Calculated properties

TlAu2Y (Fm-3m, cubic)
functional: DFT-r2SCAN
remark: without LO-TO splitting
maximum zone-center phonon frequency (no LO-TO splitting): 123 cm⁻¹

Zr3O2S (P6_3/mmc, hexagonal), keeping the Zr3C2S lattice
functional: DFT-PBEsol
DOS within ~0.4 eV of EF: 0.552 states/eV per atom

In5CuY (P4/mmm, tetragonal)
functional: optB88-vdW
mean atomic volume: 23.8 Å3/atom

Hg4ZnSe2Te3 (R3m)
functional: DFT-PBEsol
enthalpy of formation: -0.20 eV per atom

Hf5S3Se5Te2 (P3m1), +1.5% biaxial strain in the (0001) plane
functional: rVV10
remark: without LO-TO splitting
maximum zone-center phonon frequency (no LO-TO splitting): 287 cm⁻¹

Si7C (P-4m2, tetragonal), external pressure of 10 GPa
functional: DFT-r2SCAN
mean atomic volume: 16.1 Å3/atom

Zr2CSb (R-3m, rhombohedral)
functional: LAK
enthalpy of formation: -0.74 eV per atom

AuCsS (Cmcm, orthorhombic)
functional: DFT-HSE06
mean atomic volume: 35.3 Å3/atom

Mg6ZrO8 (Fm-3m)
functional: MACE-MPA-0 (machine-learned potential)
longitudinal sound speed in the polycrystalline material: 8.033 km/s
vt (polycrystal): 4.793 km/s
Debye temperature derived from elastic moduli: 712.4 K

MgBaNF (P4/nmm, tetragonal)
functional: DFT-HSE06
calculated minimum direct band gap: 3.582 eV

Sn2CdO2Br2 (C2/m, monoclinic)
functional: DFT (LDA)
mean atomic volume: 21.3 Å3/atom

ZrAuCl6 (P-1), -2% biaxial strain in the (010) plane
functional: r2SCAN+D3(BJ)-ATM
mean atomic volume: 24.8 Å3/atom

Tl2BaS2Se2 (Cccm, orthorhombic)
functional: DFT-r2SCAN
remark: without LO-TO splitting
maximum zone-center phonon frequency (no LO-TO splitting): 304 cm⁻¹

HfZr3O8 (P1)
functional: DFT-PBEsol
longitudinal sound speed in the polycrystalline material: 7.017 km/s
vt (polycrystal): 3.850 km/s
Debye temperature derived from elastic moduli: 571.6 K

GaLi3 (Fm-3m, cubic), external pressure of 3 GPa
functional: PET-OMAD-S (machine-learned potential)
lowest optical-branch frequency at the BZ center (negative for an imaginary mode): 238.3 cm⁻¹

HgTe (F-43m, cubic)
functional: DFT-r2SCAN
Tr(κL)/3 at 300 K: 1.275 W m⁻¹ K⁻¹
average lattice thermal conductivity of the isotopically pure crystal at 300 K: 1.277 W m⁻¹ K⁻¹
experimental value: thermal conductivity 2 W/(m K)